Task: estimate the r2SCAN+rVV10 result for InRb3As2 (No. 166) (element: In).
Answer: principal component of the electric field gradient at the indium nucleus -35.59 10²¹ V/m², In quadrupolar asymmetry parameter ηQ 0.00, CQ(¹¹⁵In) 664.44 MHz and ¹¹⁵In NQR frequency (±7/2 ↔ ±9/2) 110.74 MHz